PET-MAD-S 1.6+D3(BJ) (machine-learned potential) gives tetragonal LaVO4 (space group I41/amd) an average lattice thermal conductivity at 300 K of 6.506 W m-1 K-1, a κL perpendicular to c at 300 K of 5.388 W m-1 K-1, a κL along the c axis at 300 K of 8.741 W m-1 K-1 and an isotropic average of the lattice thermal conductivity tensor at 300 K in the absence of isotopic disorder of 6.511 W m-1 K-1.
r2SCAN meta-GGA predicts that ZnBeTe₂ (space group Pmn2₁) has an average lattice thermal conductivity at 300 K of 16.12 W m-1 K-1 and an isotropic average of the lattice thermal conductivity tensor at 300 K in the absence of isotopic disorder of 17.18 W m-1 K-1.
PET-OMat-S (machine-learned potential) predicts that monoclinic ZrO2 (space group P21/c) has an average lattice thermal conductivity at 300 K of 8.339 W m-1 K-1 and an isotropic average of the lattice thermal conductivity tensor at 300 K in the absence of isotopic disorder of 8.411 W m-1 K-1. Experiment gives it a thermal conductivity of 7.1 W/(m K) (monoclinic, ceramic, 298 K, undoped).
r2SCAN meta-GGA predicts that ZnCs₄Sb₂ (space group R-3m) has an average lattice thermal conductivity at 300 K of 0.495 W m-1 K-1, a κL perpendicular to c at 300 K of 0.522 W m-1 K-1, a κL along the c axis at 300 K of 0.443 W m-1 K-1 and an isotropic average of the lattice thermal conductivity tensor at 300 K in the absence of isotopic disorder of 0.495 W m-1 K-1.
PET-MAD-S 1.6+D3(BJ) (machine-learned potential) gives ThO₂ (space group Fm-3m) an average lattice thermal conductivity at 300 K of 13.91 W m-1 K-1 and an isotropic average of the lattice thermal conductivity tensor at 300 K in the absence of isotopic disorder of 13.92 W m-1 K-1. When it is measured, the thermal conductivity is 13 W/(m K) (300 K, sample density 9.1 g/cm3).
DFT (PBEsol) gives CuCNTe (space group R3m) (remark: doubtful: two programs disagree under PBEsol) an average lattice thermal conductivity at 300 K of 4.657 W m-1 K-1, a κL perpendicular to c at 300 K of 3.906 W m-1 K-1, a κL along the c axis at 300 K of 6.158 W m-1 K-1 and an isotropic average of the lattice thermal conductivity tensor at 300 K in the absence of isotopic disorder of 4.693 W m-1 K-1.
PET-MAD-S 1.6 (machine-learned potential) gives Cd3HgTe4 (space group R3m) an average lattice thermal conductivity at 300 K of 1.611 W m-1 K-1, a κL perpendicular to c at 300 K of 1.848 W m-1 K-1, a κL along the c axis at 300 K of 1.137 W m-1 K-1 and an isotropic average of the lattice thermal conductivity tensor at 300 K in the absence of isotopic disorder of 1.623 W m-1 K-1.
PET-MAD-S 1.6 (machine-learned potential) gives BaCuBiSe3 (space group P21/m) (remark: doubtful) an average lattice thermal conductivity at 300 K of 0.913 W m-1 K-1 and an isotropic average of the lattice thermal conductivity tensor at 300 K in the absence of isotopic disorder of 0.914 W m-1 K-1.